According to HSE06+D3, PoBiBr [P3m1] (+3% [11-20] uniaxial strain, lateral dimensions fixed) has a theoretical VBM–CBM gap of 1.20 eV.
According to HSE06, Pd5AuSb [P4/mmm] has a theoretical VBM–CBM gap of 0.00 eV.
At the HSE06+D3 level, C10H8N2S2 [P2_1/c] (at p = 4.5 GPa) shows a theoretical VBM–CBM gap of 3.23 eV.
At the r2SCAN level, Na2InBiBr6 [R3] shows a theoretical VBM–CBM gap of 2.60 eV.
According to DD-PBE0, PbTiAs2O8 [C2/m] (on the lattice of BaTiAs2O8) has a theoretical VBM–CBM gap of 4.79 eV.
At the LAK level, Sc3Pd2Sn4 [P-6] shows a theoretical VBM–CBM gap of 0.00 eV.
According to PBEsol, NbW2Mo3Co7 [R3m] (-1.2% biaxial strain parallel to (0001)) has a theoretical VBM–CBM gap of 0.00 eV.
According to HSE06+D3(BJ), ReNb2WSe8 [Pmm2] has a theoretical VBM–CBM gap of 0.00 eV.
According to HISS, BiTl2FeO6 [P1] (FM configuration) has a theoretical VBM–CBM gap of 1.92 eV.
At the HSE06 level, Cd3Zn3S2Se4 [Pm] (+1.6% biaxial strain parallel to (001)) shows a theoretical VBM–CBM gap of 1.78 eV.
According to PBEsol+D3(BJ), pyrite-type GeN2 has a theoretical VBM–CBM gap of 2.52 eV.
At the SCAN level, ScAlPAs [I4_1md] shows a theoretical VBM–CBM gap of 0.00 eV.
According to PBEsol, LiCoSe2 [R-3m] has a theoretical VBM–CBM gap of 0.36 eV.
According to r2SCAN, Sr2Nb2O7 [Cmc21] (-2% uniaxial strain along [100]) has a theoretical VBM–CBM gap of 3.29 eV. In the lab, unstrained Sr2Nb2O7 (layered perovskite, Cmc21) shows a band gap of 3.9 eV.
At the HSE06 level, purple plague (AuAl2) [Fm-3m] (+1% biaxial strain in the (111) plane) shows a theoretical VBM–CBM gap of 0.00 eV. When unstrained AuAl2 (Fm-3m) is measured, the band gap is 0 eV (a metal, no gap).
At the GW (G₀W₀@r²SCAN) level, MgSn3O4 [P4mm] shows a theoretical VBM–CBM gap of 0.97 eV.
At the HSE06 level, Rh2NiAl4 [R-3m] (-3% biaxial strain parallel to (0001)) shows a theoretical VBM–CBM gap of 0.00 eV.
According to HSE06, Sc2FeGaC [P4/mmm] has a theoretical VBM–CBM gap of 0.00 eV.
According to GW (G₀W₀@r²SCAN), CdB2O4 [I4/m] (-3.6% uniaxial strain parallel to [001]) has a theoretical VBM–CBM gap of 4.88 eV.
At the AM05 level, Ni2Pd4Cu3In3 [P3m1] (at p = 9 GPa) shows a theoretical VBM–CBM gap of 0.00 eV.
At the HSEsol level, Pd2NiGe4 [R-3m] shows a theoretical VBM–CBM gap of 0.00 eV.
According to TASK, MgAuBi [P63/mmc] has a theoretical VBM–CBM gap of 0.00 eV.
At the rMS-RPBEl level, La2S2Se [R-3m] shows a theoretical VBM–CBM gap of 2.68 eV.
At the HSE06 level, ordered Sn0.375Ge0.625Te [Cm] shows a theoretical VBM–CBM gap of 0.29 eV.
According to MN15, NbZrTi2O8 [P422] (remark: doubtful) has a theoretical VBM–CBM gap of 3.70 eV.
According to HSE06, KNaBeGeBr6 [R3] (using the KNaBeGeCl6 cell parameters) has a theoretical VBM–CBM gap of 4.45 eV.
According to evGW0@r²SCAN, SnPt2S3Se3 [P3m1] (-0.8% biaxial strain parallel to (0001)) has a theoretical VBM–CBM gap of 1.35 eV.
At the HISS level, NbCo2 [P63/mmc] (-0.5% uniaxial strain along [0001]) shows a theoretical VBM–CBM gap of 0.00 eV. Experimentally, unstrained NbCo2 (MgCu2 type, Fd-3m) has a band gap of 0 eV (a metal, no gap).
At the GW (G₀W₀@PBE) level, cubic TiAl3 (-2% uniaxial strain parallel to [110]) shows a theoretical VBM–CBM gap of 0.00 eV. In the lab, unstrained TiAl3 (phase not stated) shows a band gap of 0 eV (metallic, no gap).
According to DD-r²SCANH, LaMoN3 [Ama2] (on the lattice of YMoN3) has a theoretical VBM–CBM gap of 2.09 eV.
At the WC level, Sc3O [P6322] (+0.5% biaxial strain in the (0001) plane) shows a theoretical VBM–CBM gap of 0.00 eV.
According to HSE06, CoZr4N5 [I4/m] (AFM stacking of FM (101) layers) has a theoretical VBM–CBM gap of 0.00 eV.